Cobalt on the aluminum site in w-AlN (charge +1, spin 5/2, about C3v symmetry, nucleus: Al with 4 N at 1.88 to 1.92 Å, 3.13 Å from the atom with the most spin, mean of 6 alike) was studied in HSE (remark: the isotropic part lacks core polarization), where its ²⁷Al principal hyperfine constant A$_{ii}$ (smallest in magnitude) equals 0.07 MHz, its intermediate-magnitude principal value of the ²⁷Al hyperfine tensor equals 0.42 MHz and its principal ²⁷Al hyperfine coupling of largest magnitude equals 2.68 MHz.
Aluminum on the gallium site complexed with beryllium on the gallium site in beta-Ga$_2$O$_3$ (charge +1, spin 1, on the Ga site with 4 O at a mean 1.84 Å and the Ga site with 6 O at a mean 2.00 Å, about C1 symmetry, nucleus: Al with 6 O at 1.89 to 2.00 Å, part of the defect, 4.58 Å from the atom with the most spin) was studied in HSE (remark: the isotropic part lacks core polarization), where its ²⁷Al principal hyperfine constant A$_{ii}$ (smallest in magnitude) equals 0.19 MHz, its intermediate-magnitude principal value of the ²⁷Al hyperfine tensor equals -0.29 MHz and its principal ²⁷Al hyperfine coupling of largest magnitude equals -0.40 MHz.
Within HSE, Se on O's site in alpha-Al2O3 (R-3c) (charge +1, spin 1/2, about C2 symmetry, nucleus: Al with 5 O at 1.75 to 2.11 Å and 1 Se at 2.18 Å, 2.18 Å from the atom with the most spin, mean of 2 alike) (remark: this charge is never the stable one; the isotropic part lacks core polarization) is found to have a ²⁷Al principal hyperfine constant A$_{ii}$ (smallest in magnitude) of -15.9 MHz, an intermediate-magnitude principal value of the ²⁷Al hyperfine tensor of -16.3 MHz and a principal ²⁷Al hyperfine coupling of largest magnitude of -16.4 MHz.